Computed values

When PbNiBr6 (P4_2/m) is calculated with r2SCAN+rVV10, the net moment is 0.00 μB/atom. When AlCrVO7 (P1) is calculated with r2SCAN+U, the net moment is 0.00 μB/atom. When LiBi3O4I2 (Cmcm) is calculated with r2SCAN+D4, the net moment is 0.00 μB/atom. When Hf2RhIn8 (P4/mmm) is calculated with r2SCAN, the net moment is 0.00 μB/atom.